We ran r2SCAN+rVV10 on a cluster of 3 Ag atoms on the clean rutile TiO₂(110) surface (energetically preferred 3D or upright adsorption geometry) (remark: depends on the slab's thickness) and found that its minimum intra-cluster Ag-Ag bond length is 2.60 Å, its nearest-neighbor distance to a surface O atom is 2.21 Å, its cluster net charge from Bader analysis is 0.75 e, its net Hirshfeld spin moment of the cluster is 0.0 μ_B and its energy to detach the cluster from the support with its shape held frozen (positive if bound) is 3.06 eV.